Computed values

| crystal | symmetry | system | method | remark | result |
|---|---|---|---|---|---|
| monoclinic hafnia | - | Li_Hf, net spin 2 μB at charge +1 and 1 μB at charge 0 | HISS | the same atoms are lower as another defect; the host also self-traps holes; from an extrapolated curve; such barriers missed their lab check, and real ones can be far lower | classical hole-capture energy barrier from the crossing of the configuration-coordinate curves, initial charge 0 0.03 eV; hole capture barrier from Marcus theory (initial charge state 0) 0.03 eV |
| β-Si3N4 | P63/m | N on Si's site, net spin 0 μB at charge -3 and 1 μB at charge -4, in a metastable form at charge -3 | HSE | a lower electronic state was found; one charge is never the lowest (negative U); the same atoms are lower as another defect; an unsure charge correction; one vibration describes it poorly; such barriers missed their lab check, and real ones can be far lower | classical barrier for electron capture at charge state -3 (configuration-coordinate diagram) 0.37 eV |